1. AgCuB2S4 (I-4): DFT-r2SCAN volumetric mass density 4.40 g/cc, E_hull (compound itself excluded from the hull) 57 meV per atom, atomisation energy per atom 4.22 eV atom⁻¹
2. Ba1 Hg2 Te4 Zn1 (#121): r2SCAN+rVV10 volumetric mass density 7.14 g/cc, E_hull (compound itself excluded from the hull) 79 meV per atom, atomisation energy per atom 2.59 eV atom⁻¹, N(E_F) 0.09 per eV per atom
3. FeO(OH) (I4/m): DFT-PBE volumetric mass density 3.52 g/cc, E_hull (compound itself excluded from the hull) 71 meV per atom, atomisation energy per atom 4.48 eV atom⁻¹ [observed: density 3.555 g/cm³ (akaganeite (β), calculated from X-ray cell)]
4. TiTaB3 (Cmcm): DFT-PBE volumetric mass density 8.94 g/cc, E_hull (compound itself excluded from the hull) 15 meV per atom, atomisation energy per atom 7.39 eV atom⁻¹, N(E_F) 0.16 per eV per atom
5. O12 Pb3 Tc4 (#123): DFT-r2SCAN volumetric mass density 8.26 g/cc, atomisation energy per atom 5.05 eV atom⁻¹, N(E_F) 0.31 per eV per atom
6. N1 Na1 Sn1 (#186): r2SCAN+rVV10 volumetric mass density 5.01 g/cc, E_hull (compound itself excluded from the hull) -24 meV per atom, atomisation energy per atom 3.36 eV atom⁻¹
7. Ba1 Bi1 Fr1 O4 (#107): DFT-r2SCAN volumetric mass density 7.76 g/cc
8. Cr3 H7 Mn1 O14 V3 (#1): r2SCAN+U+rVV10 volumetric mass density 3.92 g/cc, E_hull (compound itself excluded from the hull) 37 meV per atom
9. TiS (P63/mmc): DFT-r2SCAN volumetric mass density 4.48 g/cc, E_hull (compound itself excluded from the hull) 65 meV per atom, atomisation energy per atom 5.40 eV atom⁻¹, N(E_F) 0.71 per eV per atom [observed: density 4.57 g/cm³ (x-ray)]
10. Li1 S2 W1 (#216): DFT-r2SCAN volumetric mass density 7.01 g/cc, E_hull (compound itself excluded from the hull) 113 meV per atom, atomisation energy per atom 4.83 eV atom⁻¹
11. Cu1 O4 Pd1 Pt1 Tl1 (#12): HSE06+D3 volumetric mass density 9.98 g/cc
12. Sr2CrOsO6 (R-3): r2SCAN+U volumetric mass density 7.16 g/cc, E_hull (compound itself excluded from the hull) -90 meV per atom
13. Ni6AlSe2 (I-4m2), no spin: DFT-PBE volumetric mass density 7.14 g/cc, atomisation energy per atom 4.43 eV atom⁻¹, N(E_F) 0.64 per eV per atom
14. EuThB4C4 (P4/m): DFT-r2SCAN volumetric mass density 7.08 g/cc, E_hull (compound itself excluded from the hull) 0 meV per atom, atomisation energy per atom 6.80 eV atom⁻¹, N(E_F) 0.25 per eV per atom
15. BaZnGe2Se6 (P1): DFT-PBEsol volumetric mass density 5.29 g/cc
16. Y3Ni2RuGa3 (P-62m): DFT-r2SCAN volumetric mass density 7.10 g/cc, atomisation energy per atom 4.64 eV atom⁻¹, N(E_F) 0.70 per eV per atom